DFT results

product complex of the gas-phase ligand exchange AlHF2 + AlH3 → AlH2F + AlH2F, spin multiplicity 1
functional: ωB97X-D3(BJ)
entropy change from the isolated reactants at 298 K and 1 bar: -165.3 J/(mol K)
internuclear distance R(F–Al) of the additional bond between the two reactant fragments: 1.83 Å
order of the additional fluorine-aluminum bond between the two reacting species from Mayer analysis: 0.57
overall charge on the first reactant's atoms by Hirshfeld (stockholder) partitioning: -0.02 e

product complex of the vapor-phase ligand redistribution MoF5 + SiH2Cl2 → MoHF4 + SiHCl2F, S = 1/2
functional: ωB97X-D3(BJ)
entropy change from the isolated reactants at 298 K and 1 bar: -160.2 J/(mol K)
overall charge on the first reactant's atoms by Hirshfeld (stockholder) partitioning: -0.19 e
net spin population (α − β) on the first reactant moiety: 1.00

reactant complex of the gas-phase protolysis Nb((CH3)3CN)(N(CH3)2)3 + N2H4 → Nb((CH3)3CN)(N(CH3)2)2(NH2NH) + HN(CH3)2, spin multiplicity 1
functional: ωB97X-D3(BJ)
entropy change from the isolated reactants at 298 K and 1 bar: -168.2 J/(mol K)
overall charge on the first reactant's atoms by Hirshfeld (stockholder) partitioning: -0.14 e

entrance-channel complex of the protolysis YCl3(g) + (CH3)3CNH2(g) → Y((CH3)3CNH)Cl2(g) + HCl(g), spin multiplicity 1
functional: ωB97X-D3(BJ)
entropy change from the isolated reactants at 298 K and 1 bar: -159.9 J/(mol K)
overall charge on the first reactant's atoms by Hirshfeld (stockholder) partitioning: -0.35 e

the reactant complex of the gas-phase abstraction Mo(PhMe)2 + H → Mo(cyclo[C(CH2)CHCHCHCHCH])(PhMe) + H2, doublet
functional: ωB97X-D3(BJ)
entropy change from the isolated reactants at 298 K and 1 bar: -58.7 J/(mol K)
overall charge on the first reactant's atoms by Hirshfeld (stockholder) partitioning: -0.01 e
net spin population (α − β) on the first reactant moiety: 0.03

In(CH3O)2Cl···CH3OH precursor complex on the gas-phase protolysis pathway to In(CH3O)3 + HCl, spin multiplicity 1
functional: ωB97X-D3(BJ)
entropy change from the isolated reactants at 298 K and 1 bar: -154.8 J/(mol K)
overall charge on the first reactant's atoms by Hirshfeld (stockholder) partitioning: -0.20 e

intermediate of the gas-phase oxygen transfer Ir(CH2CHCH2)(CO)3 + N2O → IrO(CH2CHCH2)(CO)3 + N2, singlet, in which the incoming O or N is bound to a CO's carbon
functional: ωB97X-D3(BJ)
entropy change from the isolated reactants at 298 K and 1 bar: -115.2 J/(mol K)
internuclear distance R(C–O) of the additional bond between the two reactant fragments: 1.26 Å
order of the additional carbon-oxygen bond between the two reacting species from Mayer analysis: 1.23
overall charge on the first reactant's atoms by Hirshfeld (stockholder) partitioning: 0.21 e

the reactant complex of the gas-phase abstraction Ta(CH3O)5 + H → Ta(CH3O)4(HCHO) + H2, doublet
functional: ωB97X-D3(BJ)
entropy change from the isolated reactants at 298 K and 1 bar: -60.5 J/(mol K)
overall charge on the first reactant's atoms by Hirshfeld (stockholder) partitioning: -0.01 e
net spin population (α − β) on the first reactant moiety: 0.02

intermediate of the gas-phase protolysis PtCl2(CO)2 + CH3C(O)OH → Pt(CH3C(O)O)Cl(CO)2 + HCl, S = 0, reacting bonds present: only the original H-O and the newly formed Pt-O
functional: ωB97X-D3(BJ)
entropy change from the isolated reactants at 298 K and 1 bar: -167.2 J/(mol K)
overall charge on the first reactant's atoms by Hirshfeld (stockholder) partitioning: -0.08 e